Computed values

- HfTa₂C₃ (Immm, No. 71): r2SCAN ΔH_f -0.9 eV per atom
- Ge3N4 (I-43d): TPSS (remark: doubtful: it includes the strain energy of another functional's geometry) energy difference ΔE with respect to the P31c phase 51.21 meV per atom
- MoMnN (I-4m2): PBEsol DOS within ~0.2 eV of E_F 0.587 states/eV per atom, spin polarization around the Fermi energy 28.90 %, largest on-site spin moment 2.200 Bohr magnetons
- LuAg₂NiO₄ (C2/m, No. 12): SevenNet-0 (machine-learned potential) average volume per atom 14 Å³ per atom
- LaBi₂FeO₆ (R3, No. 146), at 20 GPa: SCAN computed E_gap 1.7 eV
- ordered Sn₀.₁₂₅Ge₀.₆₂₅Si₀.₂₅ (P3m1, No. 156), [0001] axis strained uniaxially by -0.5%: r2SCAN cell length a 4.039 angstrom, c 13.25 angstrom, density ρ 4.774 g/cm3, mean nearest-neighbour (NN) spacing 2.445 angstrom, distance from tin to the closest atom in its first coordination shell 2.549 angstrom, distance from Sn to its farthest first-shell neighbor 2.625 angstrom
- wurtzite magnesium oxide, (101̄0)-plane biaxial strain: +2%: r2SCAN+D3(BJ) strain-induced change in total energy 3.969 meV per atom, mean in-plane stress (negative in compression) 3.084 GPa
- RhCo₄Ni₂ (R3m, No. 160), (0001)-plane biaxial strain: +3%: PET-OMat-S (machine-learned potential) strain-induced change in total energy 24.16 meV per atom, mean in-plane stress (negative in compression) 10.76 GPa
- Ge₂SnMgO₄ (P4mm, No. 99): LDA computed minimum direct band gap 1.513 eV
- GeSnSTe (P4/mmm): r2SCAN density ρ 5.519 g/cm3, mean nearest-neighbour (NN) spacing 2.925 angstrom, cell length a 4.249 angstrom, c 5.849 angstrom, mean bond length between the Ge site and its 6 nearest neighbours 2.978 angstrom
- Ba₂TiSnO₆ (Amm2, No. 38), [001] axis strained uniaxially by -2%: PBE computed E_gap 2.0 eV
- Zr₅SiN₈ (I4̄, No. 82): PET-OMat-S (machine-learned potential) c44 56.93 GPa, ν_VRH 0.371
- GdFe2Ga2Al8 (Cmcm): PBE+U ΔH_f -0.3 eV per atom
- IrCuSbAs (P3m1, No. 156): r2SCAN computed E_gap 0.0 eV
- GeSc₂SeTe₃ (Imm2, No. 44), (001)-plane biaxial strain: -3.6%: SevenNet-l3i5 (machine-learned potential) strain-induced change in total energy 27.36 meV per atom, mean in-plane stress (negative in compression) -4.441 GPa
- ordered W₀.₄Mo₀.₆ (C2/m, No. 12), [100] axis strained uniaxially by -1.5%: PBE computed E_gap 0.0 eV